First-principles data

Within r2SCAN ΔSCF on HSE06 geometries, an In atom (bonded to 5 O at 2.00 to 2.34 Å; 2.7 Å into the amorphous In3GaZn2O8 from the interface) in a stack of a-Al2O3-coated a-In3GaZn2O8 (remark: atoms' shifts narrowly missed their lab check; one small model of the interface) is found to have a ΔE_B(In 3d) referenced to the average line position inside the a-In3GaZn2O8 layer of -0.04 eV. the reaction C2H2* → CHC* + H* on Mo(321) was studied in rev-vdW-DF2 (remark: this method missed its lab check), where its activation energy (E_a) relative to the adsorbed reactant state equals 0.71 eV and its energy of the activated complex relative to the reactant in the gas phase equals -3.13 eV. gaseous InMeBr (name: bromo(methyl)indium) was studied in ωB97M-V without VV10//ωB97X-D3(BJ), where its permanent dipole moment (PDM) equals 3.30 D. Within r2SCAN on HSE06 geometries, a nitrogen interstitial (N_i) in 4H-CSi (4H structure, spin-1/2 center with net charge 0 and roughly Cs symmetry) is found to have a summed spin population Σρ(C) of 0.82 electrons, a summed spin population Σρ(N) of 0.07 electrons and a summed spin population Σρ(Si) of 0.11 electrons. Within r2SCAN+rVV10//rev-vdW-DF2, the reaction C2H2* → CHC* + H* on Si-terminated NiSi2(111) (remark: not checked against measurements) is found to have a ΔE_r (each adsorbed species calculated separately) of 0.88 eV. An In atom (neighbours O at 2.06, 2.14, 2.24, 2.24 and 2.63 Å; nearest metal Ga at 3.01 Å; 1.98 Å from the defect) with the most spin in its sphere at an O vacancy (charge +1; the missing O was bonded to 1 In, 1 Ga and 1 Zn; nearest metals Ga at 1.7 Å, In at 2.0 Å, Zn at 2.5 Å, Ga at 3.2 Å and Ga at 3.5 Å) in a-InGaZnO (In:Ga:Zn = 1:4:1) was studied in DFT (r2SCAN) (remark: not checked against measurements; a learned potential made the glass; this method's Ga and In couplings were 30 to 70% too small in two measured radicals; the isotropic part lacks core polarization; this form is never the stable one in HSE06), where its isotropic hyperfine constant A_iso of ¹¹⁵In equals 1869 MHz, its A_min(¹¹⁵In) (hyperfine principal value of smallest magnitude) equals 1795 MHz, its intermediate-magnitude principal value of the ¹¹⁵In hyperfine tensor equals 1799 MHz and its ¹¹⁵In HFCC (largest-magnitude principal component) equals 2013 MHz. The zinc–vacancy complex (Zn_In–V_In) in bixbyite In2O3 (space group #206) (charge -1, spin 1/2, on the In site with 6 O at a mean 2.18 Å and the In site with 6 O at a mean 2.19 Å, about C1 symmetry, nucleus: In with 5 O at 2.09 to 2.20 Å, 3.36 Å from the atom with the most spin) was studied in PBEsol on HSE06 geometries (remark: the isotropic part lacks core polarization), where its isotropic part of the ¹¹⁵In hyperfine interaction equals -29.0 MHz and its axial hyperfine parameter b for indium-115 (with A∥ = a + 2b) equals 1.77 MHz. The etch step (*N)2(*NH)SiF + HF(g) → (*N)(*NH)SiF2 + *NH (HF breaking the Si-N back bond (to *N)) on β-Si3N4(0001) with a mixed termination of 6.0 OH nm⁻² and 6.0 NH nm⁻² (simulation cell of 1.50 nm²) was studied in r2SCAN+rVV10 (remark: not checked against measurements; the surface is metastable, as it has a lower form), where its adsorption energy ΔE_ads of the unreacted species (more negative = more strongly bound) equals -0.55 eV, its energy change on forming the product from the separated reactants equals 0.08 eV and its ΔE_rxn (separated reactants → product, best site found) equals -0.28 eV. The reaction Ru(tmm)(CO)3 → Ru(tmm)(CO)2* + CO (Ru(tmm)(CO)3 = tricarbonyl(trimethylenemethane)ruthenium) at a full inhibitor layer of acetylacetone (enol) (bound by Hacac + OH* → C5H7O2* + H2O; 2.0 per nm²) on amorphous TiO2 with 4.1 OH per nm² (1.46 nm² cell) was studied in r2SCAN+rVV10 (remark: not checked against measurements; an unconfirmed saddle; one patch of a glass that a learned potential made), where its E_TS − E(separated reactants) equals 1.28 eV, its activation energy E_a referenced to the adsorbed state equals 2.12 eV and its transition-state energy difference between the inhibited and uninhibited surfaces (inhibited − uninhibited, each at its best site) equals 0.30 eV. the reaction Ru(Me-amd)2(CO)2* + O* → Ru(Me-amd)(CO)2* + CH3NC(CH3)(O)NCH3* on Ru(10-11) (Me-amd: N,N'-dimethylacetamidinate) was studied in rev-vdW-DF2 (remark: this method puts whole depositions too far uphill), where its ΔE_r (each adsorbed species calculated separately) equals -0.01 eV. the decomposition of adsorbed MoF to Mo and F adatoms on the Si-terminated (10-11) face of hexagonal-phase MoSi2 was studied in RPBE//rev-vdW-DF2 (remark: the saddle has no imaginary mode on a rigid slab; an earlier saddle may be higher), where its activation energy (E_a) relative to the adsorbed reactant state equals 1.09 eV. A Ga atom (neighbours O at 1.81, 1.84 and 1.87 Å; nearest metal Ga at 2.87 Å; 1.84 Å from the defect) with the most spin in its sphere at an O vacancy (charge +1; the missing O was bonded to 1 In, 2 Ga and 1 Zn; nearest metals Ga at 1.8 Å, Zn at 2.1 Å, In at 2.3 Å, Ga at 2.3 Å and Ga at 3.4 Å) in am-InGaZnO4 was studied in LAK on r2SCAN geometries (remark: not checked against measurements; a learned potential made the glass; it may ionize in a larger cell; the isotropic part lacks core polarization; this form is never the stable one in HSE06), where its ⁶⁹Ga isotropic hyperfine coupling constant equals 1693 MHz, its ⁶⁹Ga principal hyperfine coupling (smallest in magnitude) equals 1633 MHz, its ⁶⁹Ga hyperfine tensor eigenvalue of second-largest magnitude equals 1636 MHz and its ⁶⁹Ga hyperfine principal value (largest in magnitude) equals 1811 MHz. The reaction N-H* + MoO2Br2 → N-MoOBr2(OH)* on AlN(0001) with three NH2 and one NH3 per four surface Al atoms (A = 1.00 nm² per cell) was studied in r2SCAN+rVV10 (remark: other bonds change too; the polar slab has an unscreened field), where its H–O separation at the saddle point for the bond that forms equals 1.16 Å, its Mo–N separation at the saddle point for the bond that forms equals 1.78 Å, its d_TS(N–H) of the bond cleaved in the reaction equals 1.32 Å and its lower bound on the imaginary frequency of the transition state equals 499 cm-1. Within PBE0-D3(BJ)//ωB97X-D3(BJ), the gas-phase dissociative electron attachment e⁻ + AsH2Et → AsH2⁻ + C2H5 (remark: not checked against measurements) is found to have an E_th (thermochemical, 0 K) of 1.34 eV. Within hybrid DFT (HSE06), titanium at the zinc position (Ti_Zn) in sphalerite SeZn (using elemental reference phases for the atomic chemical potentials) (remark: a hybrid suits this metal reservoir poorly; not checked against measurements) is found to have a formation energy for E_F in the middle of the band gap of -0.30 eV, a stable charge state q at midgap E_F of 1 e, a defect formation energy at the valence band maximum (q = +2) of -1.82 eV, a defect formation energy at the valence band maximum (q = +1) of -1.51 eV and a defect formation energy at the valence band maximum (q = 0) of -0.13 eV. CoSi2 (space group Fm-3m) (fluorite-type structure, in tension along [110], other stresses relaxed) was studied in DFT (r2SCAN) (remark: not checked against measurements; in r2SCAN an instability sets in before the peak), where its engineering strain at the peak of the tensile stress–strain curve equals 16.2 %. Within RPBE//rev-vdW-DF2, the NiSi (001) surface (space group #62) (outer planes as cut: Si/Si/Ni/Ni at depths of 0.0/0.9/1.5/2.2 Å, axes: 5.2 × 3.4 × 5.6 Å) (remark: not checked against measurements) is found to have a work function φ of 4.74 eV. Experimentally, NiSi (Pnma) has a work function of 4.84 eV. Trichloro(cyclopentadienyl)hafnium adsorbed on hydroxylated m-ZrO2(-111) surface (4.5 bridging OH/nm²) (A = 1.33 nm² per cell) was studied in transition-state theory on rev-vdW-DF2//r2SCAN+rVV10 (remark: not checked against measurements; includes a rearrangement of the surface), where its Arrhenius activation energy E_a,des for desorption of the intact molecule, T = 250 °C equals 2.36 eV, its log10 of the rate constant for non-dissociative desorption in s⁻¹ at 150 °C equals -9.2, its log10 of the rate constant for non-dissociative desorption in s⁻¹ at 250 °C equals -3.8, its log10 of the rate constant for non-dissociative desorption in s⁻¹ at 350 °C equals -0.2 and its log10 of the rate constant for non-dissociative desorption in s⁻¹ at 450 °C equals 2.4. Interstitial C in Ir (space group Fm-3m) (most stable site, C next to 6 Ir) was studied in DFT (r2SCAN), where its minimum C-Ir distance equals 2.03 Å and its distance from C to the nearest ideal Ir lattice site equals 1.93 Å. IL-type (ilmenite) LaYbO3 (zero applied stress) was studied in r2SCAN+rVV10 (remark: not checked against measurements; the ilmenite-type cell's phonons weren't tested), where its total energy with respect to the perovskite phase equals 418.3 meV per formula unit. Within r2SCAN+rVV10, polar orthorhombic (Pca2_1) HfO2, Zr on 75% of cation sites, dopants filling adjacent cation planes in turn, planes normal to the polar phase's c axis (zero stress, Zr24Hf8O64 supercell, single domain, axis 1 ∥ long axis, axis 3 ∥ P (fluorite reference)) (remark: not checked against measurements) is found to have a stiffness coefficient C44 of 91 GPa, a stiffness coefficient C55 of 93 GPa and a stiffness coefficient C66 of 131 GPa. Within r2SCAN + T-matrix and Boltzmann transport, substitutional titanium (Ti_Si) in diamond cubic Si (space group #227) (uncharged) (remark: this method missed its lab check) is found to have a 300 K lattice thermal conductivity at a defect density of 1E17 cm-3 of 164 W m⁻¹ K⁻¹, a k_L (300 K, defect conc. 1e18 cm⁻³) of 159 W m⁻¹ K⁻¹, a lattice thermal conductivity κ_l (300 K, 1e19 defects/cm³) of 133 W m⁻¹ K⁻¹ and a phonon thermal conductivity at 300 K and a defect density of 1 × 10²⁰ cm⁻³ of 75.8 W m⁻¹ K⁻¹. Mn on In's site at the antiphase boundary on (110) in InP (space group F-43m) (after sliding sideways from the ideal structure, charge -1) was studied in DFT (r2SCAN), where its manganese Bader net charge at the nearest site to the fault plane equals 0.89 e, its d_min(Mn–X) at the site nearest the fault plane, X = any neighboring atom equals 2.413 Å, its net atomic charge of Mn from Bader analysis, far from the fault equals 1.04 e and its Mn nearest-neighbour distance far from the fault plane equals 2.458 Å. An O atom (bonded to C and Si, and to Ru of the surface) of intact adsorbed Si(OEt)4 on pristine RuAl (110) facet (adsorbed at an areal density of 1.00/nm²) was studied in PBEsol ΔSCF on r2SCAN+rVV10 geometries (remark: its lab check passed, but had no case like this; at best metastable, as a reacted form is lower), where its O 1s core-electron binding energy (CEBE) from E_F on a scale anchored to one measured line equals 532.07 eV. A lithium interstitial (Li_i) in monoclinic HfO2 (space group #14) was studied in DD-RSH-CAM, where its r_min(Li–O), charge state q = +1 equals 1.81 Å and its r_min(Li–O), charge state q = 0 equals 1.82 Å. Within r2SCAN-D4//ωB97X-D3(BJ), gaseous Ni(NH3) (name: amminenickel) (remark: not checked against measurements; a ground state's spin is unsure; not a one-electron transition, so may not be a spectrum's first strong band) is found to have a vertical ionization energy of 6.09 eV and a vertical electron affinity EA_v of 0.39 eV. Within a collision-limit estimate on ωB97M(2)//PBE0-D3(BJ) with Lindemann falloff, the gas-phase reaction cyclo[C(CH2CH3)CH2CH2CH2CH2CH] → cyclo[C(CH2)CH2CH2CH2CH2CH] + CH3 (remark: not checked against measurements) is found to have a log10(k_max / s⁻¹) at 300 °C in 100 Pa N2, with k_max an upper bound on the rate constant of -10.4. Within scalar-relativistic MP2, a neutral Rh atom interacting with a neutral Ta atom in vacuum (lowest state found, referenced to the free atoms) (remark: not checked against measurements; less sure, as one determinant describes the pair poorly) is found to have an interaction energy at a separation of 0.8 Å of 629.5 eV. Within LAK on r2SCAN geometries, an O atom (bonded to 2 Ga and 1 Zn; to 1 Ga and 2 Zn without the defect; 3.41 Å from the defect) at interstitial H (charge -1; as a hydroxyl; nearest metals Ga at 2.4 Å, Ga at 2.4 Å, Zn at 2.9 Å, Ga at 2.9 Å and Ga at 3.3 Å) in a-Ga-Zn-O (cation ratio Ga:Zn = 5:1) (remark: such values missed their lab check; a learned potential made the glass; metals trap two of the electrons, and in HSE06 such forms are almost never as stable as charge +1) is found to have a ¹⁷O QCC (C_Q) of 4.69 MHz. Within HSE06 on r2SCAN geometries, an O atom (bonded to 2 In and 2 Zn; 3.90 Å from the defect) at an O vacancy holding two H (charge 0; as two H on metals; the missing O was bonded to 1 In, 1 Ga and 1 Zn; nearest metals Zn at 1.5 Å, Ga at 2.0 Å, In at 2.2 Å, Ga at 2.8 Å and Zn at 3.7 Å) in a-InGaZnO (In:Ga:Zn = 2:1:1) (remark: such values missed their lab check; a learned potential made the glass; the sign means little, as η is near 1) is found to have a ¹⁷O QCC (C_Q) of 1.88 MHz. Within PBEsol + Boltzmann transport with a constant mean free path, In3Rh2Ti3 (space group #189) (at the r2SCAN equilibrium geometry) (remark: the same calculation in r2SCAN missed its lab check; so anisotropic that a polycrystal's value can lie far from the mean) is found to have an apparent carrier conc. n_Hall at 295 K (from magnitude of avg. R_H) of 0.754 ×10²² cm⁻³ and a Hall-effect mobility at 295 K per nm of carrier mean free path of 3.24 cm² V⁻¹ s⁻¹. Pca2₁ HfO2 with Ga on 12.5% and Ta on 12.5% of the cation sites (zero pressure, single Hf24Ga4Ta4O64 SQS realization, uniform (no nucleation or domain walls) switching via Pbcm with through-plane O displacement past the cations) was studied in r2SCAN+rVV10 (remark: this method missed its lab check; real films switch at far lower fields), where its homogeneous-switching coercive field from the path's steepest slope, forward equals 14.7 MV/cm and its E_c,int from the path's maximum slope, backward direction equals 15.2 MV/cm.